- Rh in Fm-3m: r2SCAN (remark: not checked against measurements) share of the projected density of states at the Fermi level (Rh s orbitals) 3 %, share of the projected density of states at the Fermi level (Rh p orbitals) 1 %, share of the projected density of states at the Fermi level (Rh d orbitals) 96 %
- NiAs-type NiBi in P63/mmc: r2SCAN (remark: not checked against measurements) share of the projected density of states at the Fermi level (Ni s orbitals) 3 %, share of the projected density of states at the Fermi level (Ni p orbitals) 2 %, share of the projected density of states at the Fermi level (Ni d orbitals) 59 %, share of the projected density of states at the Fermi level (Bi s orbitals) 5 %, share of the projected density of states at the Fermi level (Bi p orbitals) 31 %
- Heusler AlHfCu2: r2SCAN (remark: not checked against measurements) share of the projected density of states at the Fermi level (Cu p orbitals) 6 %, share of the projected density of states at the Fermi level (Cu d orbitals) 16 %
- ScCo2Si2 in I4/mmm: r2SCAN (remark: not checked against measurements) share of the projected density of states at the Fermi level (Sc s orbitals) 1 %, share of the projected density of states at the Fermi level (Sc p orbitals) 1 %, share of the projected density of states at the Fermi level (Sc d orbitals) 29 %, share of the projected density of states at the Fermi level (Co s orbitals) 1 %, share of the projected density of states at the Fermi level (Co p orbitals) 3 %, share of the projected density of states at the Fermi level (Co d orbitals) 45 %
- Al3Ru2 in I4/mmm: r2SCAN (remark: not checked against measurements) share of the projected density of states at the Fermi level (Al s orbitals) 4 %, share of the projected density of states at the Fermi level (Al p orbitals) 36 %, share of the projected density of states at the Fermi level (Al d orbitals) 1 %, share of the projected density of states at the Fermi level (Ru s orbitals) 2 %, share of the projected density of states at the Fermi level (Ru p orbitals) 4 %, share of the projected density of states at the Fermi level (Ru d orbitals) 52 %
- Ni4YB in P6/mmm: r2SCAN (remark: not checked against measurements) share of the projected density of states at the Fermi level (Y s orbitals) 5 %, share of the projected density of states at the Fermi level (Y d orbitals) 13 %, share of the projected density of states at the Fermi level (Ni s orbitals) 6 %, share of the projected density of states at the Fermi level (Ni p orbitals) 4 %, share of the projected density of states at the Fermi level (Ni d orbitals) 61 %, share of the projected density of states at the Fermi level (B s orbitals) 1 %
- GaPtLi2 in F-43m: r2SCAN (remark: not checked against measurements) share of the projected density of states at the Fermi level (Li s orbitals) 6 %, share of the projected density of states at the Fermi level (Li p orbitals) 4 %, share of the projected density of states at the Fermi level (Pt s orbitals) 4 %, share of the projected density of states at the Fermi level (Pt p orbitals) 4 %, share of the projected density of states at the Fermi level (Pt d orbitals) 24 %, share of the projected density of states at the Fermi level (Ga s orbitals) 5 %
- IrAl3 in P63/mmc: r2SCAN (remark: not checked against measurements; the lattice has imaginary phonons at 295 K in one or more functionals) share of the projected density of states at the Fermi level (Al s orbitals) 18 %, share of the projected density of states at the Fermi level (Al p orbitals) 53 %, share of the projected density of states at the Fermi level (Al d orbitals) 3 %, share of the projected density of states at the Fermi level (Ir p orbitals) 4 %, share of the projected density of states at the Fermi level (Ir d orbitals) 22 %
- Au2Be in I4/mmm: r2SCAN (remark: not checked against measurements) share of the projected density of states at the Fermi level (Au s orbitals) 27 %, share of the projected density of states at the Fermi level (Au p orbitals) 23 %, share of the projected density of states at the Fermi level (Au d orbitals) 22 %, share of the projected density of states at the Fermi level (Be s orbitals) 11 %, share of the projected density of states at the Fermi level (Be p orbitals) 18 %
- Ni3Mg2Si Laves phase: r2SCAN (remark: not checked against measurements) share of the projected density of states at the Fermi level (Mg s orbitals) 6 %, share of the projected density of states at the Fermi level (Mg p orbitals) 3 %, share of the projected density of states at the Fermi level (Ni s orbitals) 4 %, share of the projected density of states at the Fermi level (Ni p orbitals) 6 %, share of the projected density of states at the Fermi level (Ni d orbitals) 63 %, share of the projected density of states at the Fermi level (Si s orbitals) 1 %
- Ni2YGe2 in I4/mmm: r2SCAN (remark: not checked against measurements) share of the projected density of states at the Fermi level (Ge p orbitals) 21 %
- TaMoN in P4/nmm: r2SCAN (remark: not checked against measurements; the lattice has imaginary phonons at 295 K in one or more functionals) share of the projected density of states at the Fermi level (Ta s orbitals) 2 %, share of the projected density of states at the Fermi level (Ta p orbitals) 1 %, share of the projected density of states at the Fermi level (Ta d orbitals) 45 %, share of the projected density of states at the Fermi level (Mo s orbitals) 1 %, share of the projected density of states at the Fermi level (Mo p orbitals) 1 %, share of the projected density of states at the Fermi level (Mo d orbitals) 44 %
- MgAu2Ga in P63/mmc: r2SCAN (remark: not checked against measurements) share of the projected density of states at the Fermi level (Ga p orbitals) 46 %
- Heusler MgNi2In in Fm-3m: r2SCAN (remark: not checked against measurements) share of the projected density of states at the Fermi level (In p orbitals) 21 %
- AgCa in Cmcm: r2SCAN (remark: not checked against measurements) share of the projected density of states at the Fermi level (Ca s orbitals) 30 %, share of the projected density of states at the Fermi level (Ca p orbitals) 14 %, share of the projected density of states at the Fermi level (Ca d orbitals) 21 %, share of the projected density of states at the Fermi level (Ag s orbitals) 14 %, share of the projected density of states at the Fermi level (Ag p orbitals) 20 %, share of the projected density of states at the Fermi level (Ag d orbitals) 3 %
- hexagonal Laves phase Be2Re: r2SCAN (remark: not checked against measurements) share of the projected density of states at the Fermi level (Re s orbitals) 2 %, share of the projected density of states at the Fermi level (Re p orbitals) 2 %, share of the projected density of states at the Fermi level (Re d orbitals) 75 %, share of the projected density of states at the Fermi level (Be s orbitals) 6 %, share of the projected density of states at the Fermi level (Be p orbitals) 14 %